At the r²SCAN+U+rVV10 level, Mn2Rb7I11 (space group C2/c) shows a theoretical density of 3.77 g/cm3 and an energy above the convex hull of competing phases of 31 meV/atom.
At the DFT-r2SCAN level, Sc2BaO4 (space group C2/c) shows a theoretical density of 4.94 g/cm3, an energy above the convex hull of competing phases of -1 meV/atom and a cohesive energy per atom of 6.67 eV atom⁻¹.
According to r²SCAN+U, NiCu3O4 (space group P-1) has a theoretical density of 6.54 g/cm3 and an energy above the convex hull of competing phases of 73 meV/atom.
As measured, FeSrO3 (Pm-3m) has a density of 5.488 g/cm³ (perovskite, from unit-cell volume). According to DFT-r2SCAN, cubic FeSrO3 has a theoretical density of 5.66 g/cm3, an energy above the convex hull of competing phases of -16 meV/atom, a cohesive energy per atom of 5.28 eV atom⁻¹ and a Fermi-level density of states of 0.17 per eV per atom.
In the lab, Mn3Si (low temperature form, Fm-3m) shows a density of 6.71 g/cm³ (pycnometry). At the r²SCAN+rVV10 level, Mn3Si (space group I4/mmm) shows a theoretical density of 6.72 g/cm3, a cohesive energy per atom of 4.12 eV atom⁻¹ and a Fermi-level density of states of 0.398 per eV per atom.
According to r²SCAN+rVV10, Sc2PtS4 (space group P21/c) has a theoretical density of 5.37 g/cm3, an energy above the convex hull of competing phases of 137 meV/atom and a cohesive energy per atom of 5.43 eV atom⁻¹.
According to DFT-r2SCAN, Zn2ScGe3 (space group P3m1) has a theoretical density of 5.66 g/cm3, an energy above the convex hull of competing phases of 38 meV/atom, a cohesive energy per atom of 3.38 eV atom⁻¹ and a Fermi-level density of states of 0.14 per eV per atom.
According to DFT-r2SCAN, Be2SiON2 (space group Pmc21) has a theoretical density of 3.15 g/cm3 and an energy above the convex hull of competing phases of 25 meV/atom.
At the r²SCAN+rVV10 level, Bi2Li (space group C2/m) shows a theoretical density of 8.09 g/cm3, an energy above the convex hull of competing phases of 119 meV/atom, a cohesive energy per atom of 2.40 eV atom⁻¹ and a Fermi-level density of states of 0.13 per eV per atom.
At the DFT-r2SCAN level, RuSiO4 (space group P21) shows a theoretical density of 4.75 g/cm3, an energy above the convex hull of competing phases of 72 meV/atom, a cohesive energy per atom of 5.76 eV atom⁻¹ and a Fermi-level density of states of 0.12 per eV per atom.
According to r²SCAN+rVV10, Sb2SiSe7 (space group P21) has a theoretical density of 4.77 g/cm3, an energy above the convex hull of competing phases of 60 meV/atom and a cohesive energy per atom of 3.17 eV atom⁻¹.
At the DFT-r2SCAN level, Be4Sn5As4 (space group F-43m) shows a theoretical density of 1.56 g/cm3, an energy above the convex hull of competing phases of 847 meV/atom and a cohesive energy per atom of 2.59 eV atom⁻¹.
According to DFT-r2SCAN, Al8Fe4Sm (space group P1) has a theoretical density of 5.03 g/cm3, an energy above the convex hull of competing phases of 36 meV/atom and a Fermi-level density of states of 0.44 per eV per atom.
According to DFT-r2SCAN, ZrLa2O5 (space group C2/c) has a theoretical density of 6.07 g/cm3, an energy above the convex hull of competing phases of 45 meV/atom and a cohesive energy per atom of 7.19 eV atom⁻¹.
At the r²SCAN+rVV10 level, Nb2BiO7 (space group P63/mmc) shows a theoretical density of 5.83 g/cm3, an energy above the convex hull of competing phases of 236 meV/atom, a cohesive energy per atom of 5.81 eV atom⁻¹ and a Fermi-level density of states of 0.06 per eV per atom.
According to DFT-r2SCAN, Ni2Ba3P4 (space group P41212) (nonmagnetic calculation) has a theoretical density of 5.31 g/cm3, a cohesive energy per atom of 4.09 eV atom⁻¹ and a Fermi-level density of states of 0.272 per eV per atom.
At the r²SCAN+rVV10 level, GaInMn3As4 (space group P3m1) shows a theoretical density of 6.14 g/cm3, an energy above the convex hull of competing phases of 44 meV/atom, a cohesive energy per atom of 3.51 eV atom⁻¹ and a Fermi-level density of states of 0.31 per eV per atom.
At the r²SCAN+rVV10 level, Sn3TiSb5 (space group C2/m) shows a theoretical density of 7.07 g/cm3, an energy above the convex hull of competing phases of 61 meV/atom, a cohesive energy per atom of 3.35 eV atom⁻¹ and a Fermi-level density of states of 0.37 per eV per atom.
According to DFT-r2SCAN, Hf2V3FeC2 (space group P4mm) has a theoretical density of 9.23 g/cm3, an energy above the convex hull of competing phases of 104 meV/atom, a cohesive energy per atom of 6.31 eV atom⁻¹ and a Fermi-level density of states of 0.44 per eV per atom.
At the DFT-r2SCAN level, AlFe2ThC (space group Cmcm) shows a theoretical density of 8.17 g/cm3, an energy above the convex hull of competing phases of 89 meV/atom, a cohesive energy per atom of 5.52 eV atom⁻¹ and a Fermi-level density of states of 0.39 per eV per atom.
According to r²SCAN+U, Mn3SrO4 (space group Pnma) has a theoretical density of 5.31 g/cm3 and an energy above the convex hull of competing phases of 44 meV/atom.
At the DFT-r2SCAN level, Al2In3Pt2 (space group Immm) shows a theoretical density of 9.04 g/cm3, an energy above the convex hull of competing phases of 70 meV/atom, a cohesive energy per atom of 4.30 eV atom⁻¹ and a Fermi-level density of states of 0.39 per eV per atom.
At the r²SCAN+rVV10 level, TaSnO4 (space group I-42m) shows a theoretical density of 7.20 g/cm3, an energy above the convex hull of competing phases of 171 meV/atom and a cohesive energy per atom of 6.28 eV atom⁻¹.
At the DFT-r2SCAN level, Mo2SrO4 (space group P21/m) shows a theoretical density of 5.33 g/cm3, a cohesive energy per atom of 5.69 eV atom⁻¹ and a Fermi-level density of states of 0.158 per eV per atom.